1. Ge1 Ir1 O5 Sr1 (C2/c): r²SCAN mean Bader effective charge QB of Sr 1.66 e, mean Bader effective charge QB of Ge 2.43 e, mean Bader effective charge QB of Ir 1.81 e, mean Bader effective charge QB of O -1.18 e
2. Bi1 Te1 Y1 (I4/mmm): r²SCAN+rVV10 11 component of the elastic stiffness tensor in Voigt notation 113 GPa, 12 component of the elastic stiffness tensor in Voigt notation 64.0 GPa, 13 component of the elastic stiffness tensor in Voigt notation 24.9 GPa, 33 component of the elastic stiffness tensor in Voigt notation 115 GPa, 44 component of the elastic stiffness tensor in Voigt notation 23.4 GPa, 66 component of the elastic stiffness tensor in Voigt notation 65.1 GPa
3. Ag1 Cl6 In1 K2 (P21/c): r²SCAN+rVV10 first-neighbor distance r(In–Cl) 2.52 Å, first-neighbor distance r(Ag–Cl) 2.68 Å, first-neighbor distance r(K–Cl) 3.11 Å
4. Au1 Ga1 Hf1 Pd1 (F-43m): r²SCAN formation enthalpy -0.57 eV per atom
5. P5 Se1 Y6 (C2/m): r²SCAN Vzz at the Se nucleus 0.14 ×10²¹ V/m², EFG asymmetry (Se) 0.64
6. Sc3AgO (I4/mcm): r²SCAN imaginary dielectric function ε2 (interband only) at 0.5 eV 29, imaginary dielectric function ε2 (interband only) at 0.75 eV 28, imaginary dielectric function ε2 (interband only) at 1 eV 22, imaginary dielectric function ε2 (interband only) at 1.25 eV 19, imaginary dielectric function ε2 (interband only) at 1.5 eV 19, imaginary dielectric function ε2 (interband only) at 2 eV 16
7. O1 P2 Sc6 (P21/c): r²SCAN modulus of elasticity in shear 62.8 GPa, modulus of elasticity 154 GPa, ν 0.23, calculated density 3.58 g/cm^3, bulk modulus 94.1 GPa, elastic anisotropy index Aᵁ 0.37
8. Ba1 Mn1 S4 Sn1 (Fdd2): r²SCAN+rVV10 bulk modulus K 37 GPa